{"formula": "free-standing α-PbO2-type (Pbcn) TiO2(110) slab with 4 cation layers", "case": "indexed on a 4.5 × 5.5 × 4.9 Å cell, with 2 H2O taken up on each face per 35 Å² cell", "xc": "r2SCAN+rVV10", "remark": "not checked against measurements", "surface stress along the cell's 4.88 Å edge (positive if tensile) [N/m]": -0.24, "surface stress perpendicular to the cell's 4.88 Å edge (positive if tensile) [N/m]": -0.02, "magnitude of the shear surface stress along the cell's 4.88 Å edge [N/m]": 0.00}
{"formula": "O vacancy near an interface of the HfO2/SiO2/Si(110) stack", "case": "0.2 Å into the amorphous SiO2 from interface 1, the upper (110) face of Si against SiO2, at a site bonded to 2 Si", "xc": "TASK", "remark": "one site in one model; one charge is only metastable; the same calculation in HSE06 missed its lab check", "transition level above valence band of Si (+1/0) [eV]": -2.71, "transition level above valence band of Si (0/-1) [eV]": 3.29}
{"formula": "HCOOH adsorbate on molybdenum (321) with ethylbenzene preadsorbed at an areal density of 1.2 nm⁻²", "case": "1.67 nm² cell, PhEt: ethylbenzene", "xc": "rev-vdW-DF2", "net Bader charge on the adsorbate [e]": -0.85, "work function change on adsorption [eV]": 0.09, "highest harmonic wavenumber of the adsorbate [cm-1]": 3380}
{"formula": "aminated monoclinic HfO2(001), with 3.8 bridging NH2 and 3.8 bridging OH per nm²", "case": "band of the bend of OH bonded to two Hf (the highest in wavenumber of 3 such; one mode per cell) at the reacting site after the step N-H* + HfCl4 → N-HfCl3* + HCl, 1.1 nm² cell", "xc": "DFT-PBEsol", "remark": "not checked against measurements; the product may have lower forms", "infrared intensity (per cell, field normal to the surface) [km/mol]": 0.2}
{"formula": "vacancy-compensated La-doped Hf0.75Zr0.25O2 in the antipolar Pbca structure, 12.5% La on cation sites, 3.12% V_O on O sites", "case": "stress-free, one quasi-random Hf21Zr7La4O62 cell", "xc": "HSE06 on r2SCAN+rVV10 geometries", "remark": "not checked against measurements", "highest filled level relative to the polar Pca21 phase's (aligned at the anions) [eV]": -0.07, "lowest empty level relative to the polar Pca21 phase's (aligned at the anions) [eV]": -0.14}
{"formula": "amorphous phase of In-Ga-Zn-O with 5:1:3 cation stoichiometry", "case": "hydroxyl's O at interstitial H (charge +1)", "xc": "r2SCAN with half a core hole", "remark": "such values missed their lab check; a learned potential made the glass; some sites aren't minima in HSE06; some sites include a lasting rearrangement of the glass", "shift of the centroid of the O K-edge absorption (relative to the same atom without the defect, mean over 25 sites) [eV]": 1.48, "shift of the centroid of the O K-edge absorption (relative to the same atom without the defect, lowest of 25 sites) [eV]": 0.78, "shift of the centroid of the O K-edge absorption (relative to the same atom without the defect, highest of 25 sites) [eV]": 1.99, "scatter (1σ) of the shift of the centroid of the O K-edge absorption (over 25 sites) [eV]": 0.24, "shift of the centroid of the O K-edge absorption (relative to the same atom without the defect, mean over the 8 sites where it's bonded to 2 In and 1 Zn) [eV]": 1.28, "shift of the centroid of the O K-edge absorption (relative to the same atom without the defect, mean over the 7 sites where it's bonded to 3 In) [eV]": 1.59}
{"formula": "wurtzite-structure GaN containing 37.5 at.% magnesium and 12.5 at.% molybdenum relative to total cations", "case": "stress-free, one quasi-random Ga24Mg18Mo6N48 cell", "xc": "DFT-HSE06", "remark": "this method missed its lab check", "calculated band gap (counting any defect levels) [eV]": 0.86}
{"formula": "the aqueous cleavage of the Si-N bond of SiF3-N(SiH3)2 (a cluster model of silicon nitride) by acid hydrolysis with H3O⁺", "case": "no further explicit waters, etchant at 1 mol/L, associative path", "xc": "LC-ωPBE-D3(BJ)/SMD//B3LYP-D4", "remark": "this method missed its lab check; with so few waters the separated reactants lie too high, so the etchant seems too reactive", "Gibbs energy of the reactant complex relative to the separated reactants (25 °C) [kJ/mol]": 30.1, "Gibbs energy of the first transition state relative to the separated reactants (Si-O forms, 25 °C) [kJ/mol]": 50.3, "Gibbs energy of the intermediate relative to the separated reactants (adduct, 25 °C) [kJ/mol]": 15.2, "Gibbs energy of the second transition state relative to the separated reactants (Si-N breaks and H transfer, 25 °C) [kJ/mol]": 98.0, "Gibbs energy of the product complex relative to the separated reactants (25 °C) [kJ/mol]": -45.3}
{"formula": "beta-Ga2O3", "case": "O(i)–S(O) pair, in its lowest form at each charge", "xc": "DFT-r2SCAN", "remark": "the pair may not be bound; its two charges lie on unlike sites or axes; one charge would lose its carrier to a band; not checked against measurements", "transition level above valence band (0/-2) [eV]": 3.19, "pressure coefficient of the transition level's height above the valence band (0/-2) [meV/GPa]": 36, "pressure coefficient of the transition level's depth below the conduction band (0/-2) [meV/GPa]": 9}
{"formula": "Al(111) (clean surface)", "case": "ordered monolayer of the thiol C11H22S (R-SH → RS* + ½ H2, R = undec-10-enyl), 3.63 molecules per nm², 1 per cell", "xc": "rev-vdW-DF2", "remark": "not checked against measurements", "work function of the uncoated surface [eV]": 4.27}
{"formula": "alpha-Al2O3", "sg": "R-3c", "case": "interstitial Ru, charge 0, spin 1, about S6 symmetry, nucleus: Al with 6 O at 1.85 to 2.01 Å, 2.81 Å from the atom with the most spin, mean of 6 alike", "xc": "DFT-HSE06", "remark": "the ground state is unsure; the isotropic part lacks core polarization", "isotropic ²⁷Al hyperfine coupling a [MHz]": -1.74, "axial ²⁷Al hyperfine coupling b (A∥ = a + 2b) [MHz]": 0.71}
{"formula": "Ni2Al3", "sg": "P-3m1, #164", "case": "randomly distributed O interstitials, 6.0 per 100 lattice sites, begun near sites of Ni, with those atoms pushed between the sites instead", "xc": "r2SCAN on PBEsol geometries", "remark": "not fully relaxed", "change in energy per interstitial (if begun instead on the site that a learned potential chose) [eV]": 0.87, "change in energy per interstitial (if begun instead on the site that a DFT search chose) [eV]": 0.73}
{"formula": "vapor-phase ligand metathesis of WO(CH3)Cl3 with Al(CH3)3 giving WO(CH3)2Cl2 and Al(CH3)2Cl", "xc": "ωB97X-D3(BJ)", "W-C distance (new bond in the first product) [Å]": 2.15, "W-C Mayer bond order (new bond in the first product)": 1.02, "Hirshfeld charge on the W in the first product [e]": 0.70, "Al-Cl distance (new bond in the second product) [Å]": 2.11, "Al-Cl Mayer bond order (new bond in the second product)": 1.14, "Hirshfeld charge on the Al in the second product [e]": 0.58}
{"formula": "amorphous phase of In-Ga-Zn-O with 2:3:1 cation stoichiometry", "case": "O atom (bonded to 3 In and 1 Zn; to 3 In without the defect; 3.28 Å from the defect) at interstitial H (charge +1; as a hydroxyl; nearest metals Ga at 2.5 Å, In at 2.6 Å, Zn at 2.7 Å, In at 2.8 Å and Ga at 2.8 Å)", "xc": "LAK on r2SCAN geometries", "remark": "such values missed their lab check; a learned potential made the glass", "quadrupole coupling C_Q of ¹⁷O [MHz]": 1.27}
{"formula": "silicon (100) surface in the 2×1 reconstruction with one bromine atom bonded to each dimer atom", "case": "C atom (in CH3AlCl; bonded to 3 H and Al) of reacted AlMe2Cl (split into CH3AlBrCl (with Br from the slab, with no bond to the surface) and CH3 (on Si)), coverage 0.85 per nm²", "xc": "r2SCAN ΔSCF on r2SCAN+rVV10 geometries", "remark": "not checked against measurements; other products may be lower", "core-level C 1s binding-energy shift (relative to C bonded to 3 H and Al in gaseous AlMe2Cl) [eV]": -1.53, "initial-state part of the C 1s shift (relative to C bonded to 3 H and Al in gaseous AlMe2Cl) [eV]": -0.13, "final-state (screening) part of the C 1s shift (relative to C bonded to 3 H and Al in gaseous AlMe2Cl) [eV]": -1.40}
{"formula": "encounter complex of ReCl5 and CH3CH(CH3)OH in the gas-phase protolysis yielding Re(CH3CH(CH3)O)Cl4 and HCl", "case": "triplet", "xc": "ωB97M-V//ωB97X-D3(BJ) (ωB97X-V for some structures)", "remark": "not checked against measurements; strong spin-orbit coupling is left out", "enthalpy at 298 K relative to the separated reactants [kJ/mol]": -83.9}